First-principles data

## freestanding (110)-oriented HfO₂ thin film 8 cation layers thick, cut from the ferroelectric orthorhombic Pca2_1 phase, 36 Å² surface cell with 3 O chemisorbed on each side in a peroxide configuration, polar along [001]
r2SCAN+rVV10 results
remark: not checked against measurements
surface stress along the cell's 5.04 Å edge (positive if tensile): -3.94 N/m
surface stress perpendicular to the cell's 5.04 Å edge (positive if tensile): -2.44 N/m
magnitude of the shear surface stress along the cell's 5.04 Å edge: 0.58 N/m

## bixbyite In₂O₃ [No. 206], diffusion of indium-site gallium via indium vacancies, path: the lowest for long-range travel, charge -3
r2SCAN results
remark: not checked against measurements
migration barrier: 1.90 eV

## vacancy-compensated Sm-doped Pca2₁ ZrO₂, Sm on 18.8% of cation sites and vacancies on 4.69% of O sites, zero pressure, one Zr₂₆Sm₆O₆₁ SQS
r2SCAN+rVV10 results
remark: not checked against measurements; the polar phase is strongly distorted
lattice constant a: 5.270 Å
lattice constant b: 5.160 Å
lattice constant c: 5.185 Å

## H-covered GaP(001)-2×2, reaction Al(CH3)3(g) + H* → Al(CH3)2* + CH4(g) (exchange with a surface group; the molecule's C atom bonds to the surface group's H atom, and the rest of the molecule stays on the surface) at a surface P atom, 1.18 nm² periodic cell with one H atom on every dimer
r2SCAN+rVV10 results
zero-point correction to the activation barrier (from the adsorbed state): -0.05 eV
zero-point correction to the transition-state energy (relative to the separated reactants): -0.01 eV
zero-point correction to the adsorption energy before reaction: 0.05 eV
zero-point correction to the reaction energy (from the separated reactants to the separated products): 0.08 eV

## pseudomorphic Ni on Pd(110), 3 monolayers
r2SCAN+rVV10 results
remark: the slab's magnetism may be an artefact; two layers have merged into one denser, buckled layer
work function: 4.91 eV
shortest distance from the first layer to substrate Pd: 2.48 Å
Bader charge per atom of the first layer: 0.16 e
magnitude of the top layer's Hirshfeld spin moment per atom: 0.91 μB
top layer's d-band centre relative to the Fermi level: -1.75 eV

## electron-impact ion-pair formation from gas-phase CF₃CH=CHCF₃ giving CF₃CHCCF₃⁺ and H⁻, parent molecule: (E)-1,1,1,4,4,4-hexafluoro-2-butene
PBE0-D3(BJ)//ωB97X-D3(BJ) results
remark: not checked against measurements
thermochemical threshold energy at 0 K: 13.94 eV

## 4H-SiC [No. 186], phosphorus–nitrogen complex (P_{C}–Nᵢ), global-minimum configuration found for each charge state
r2SCAN results
remark: not checked against measurements
relaxation volume (charge 0): 21.8 Å³
slope of the formation energy with tensile biaxial strain in the (001) plane (charge 0): -667 meV/%
slope of the formation energy with tensile strain under uniaxial stress along [100] (charge 0, minimum over orientations): -350 meV/%
slope of the formation energy with tensile strain under uniaxial stress along [100] (charge 0, maximum over orientations): -146 meV/%

## aqueous cleavage of the Si-Si bond of SiH2(OH)-SiH2BH3⁻ (a cluster model of boron-doped silicon) by HF, 3 extra explicit H2O, [etchant] = 1 M, associative pathway
ωB97M-V/C-PCM//B3LYP-D4 results
remark: this method missed its lab check
Gibbs energy of the reactant complex relative to the separated reactants (25 °C): 17.2 kJ/mol
Gibbs energy of the intermediate relative to the separated reactants (adduct, 25 °C): 76.2 kJ/mol
Gibbs energy of the second transition state relative to the separated reactants (Si-Si breaks and H transfer, 25 °C): 140.2 kJ/mol
Gibbs energy of the product complex relative to the separated reactants (25 °C): -100.8 kJ/mol

## NiAs-type BiNi
PBEsol results
remark: not checked against measurements
Fermi surface area summed over both spins: 35.0 Å⁻²
mean Fermi velocity: 7.48 ×10⁵ m/s
density of states at the Fermi level: 0.666 states/(eV atom)

## single Bi atom on freestanding pristine graphene, adsorbed state, relaxed
r2SCAN+rVV10 results
remark: this method missed its lab check
distance from the sheet's mid-plane: 3.58 Å

## HF adsorbed on chlorinated α-Al2O3(0001), with 5.1 terminal Cl and 5.1 bridging OH per nm², adsorbed without dissociation, 0.73/nm²
r2SCAN+rVV10 results
shortest hydrogen bond (O-H···F, from the surface's H to the acceptor): 1.67 Å
largest change in F-H bond length on adsorption: 0.030 Å

## adlayer of WCp on W(110), supercell area of 1.78 nm²
RPBE//rev-vdW-DF2 results
remark: not checked against measurements
mean formation energy per adsorbate (5.1 per nm², against W(s), CH4(g) and H2(g)): 7.23 eV

## reaction CH₂CH* + O* → CH₂C* + OH* on the Co(0001) surface
harmonic transition-state theory on r2SCAN+rVV10//rev-vdW-DF2 results
remark: the same calculation in rev-vdW-DF2 missed its lab check on barriers
log10 of the forward rate constant in s⁻¹ (200 °C, per site at unit coverages): 3.9
log10 of the forward rate constant in s⁻¹ (300 °C, per site at unit coverages): 5.5
log10 of the forward rate constant in s⁻¹ (400 °C, per site at unit coverages): 6.7
log10 of the backward rate constant in s⁻¹ (300 °C, per site at unit coverages): 4.6

## (110) face of bare molybdenum, ordered monolayer of the amine C4H11N (R-NH2 → RNH2*, R = butyl)
rev-vdW-DF2 results
remark: not checked against measurements; a small difference, which magnifies errors
reaction energy per added molecule (on going from 3.58 to 4.09 per nm², negative if favourable): -0.6 eV
reaction energy per added molecule (on going from 4.09 to 4.77 per nm², negative if favourable): -1.3 eV

## gaseous TiF2(OH), name: difluoro(hydroxo)titanium
ωB97X-D3(BJ) results
zero-point energy: 0.445 eV
lowest harmonic wavenumber: 107 cm-1
highest harmonic wavenumber: 4002 cm-1

## amorphous InGaZnO₄ quenched at 3 K/ps, O atom (of a hydroxyl; neighbours Zn at 1.97 Å (which has 4 O), In at 2.12 Å (6 O); H at 0.971 Å; 0.97 Å from the defect) at interstitial H (charge +1; as a hydroxyl; nearest metals Zn at 2.4 Å, In at 2.7 Å, Zn at 2.9 Å, Ga at 3.0 Å and Zn at 3.0 Å)
r2SCAN with half a core hole results
remark: such values missed their lab check; a learned potential made the glass; includes a lasting rearrangement of the glass
shift of the onset of the O K-edge absorption (relative to the same atom without the defect): 1.56 eV
shift of the centroid of the O K-edge absorption (relative to the same atom without the defect): 1.22 eV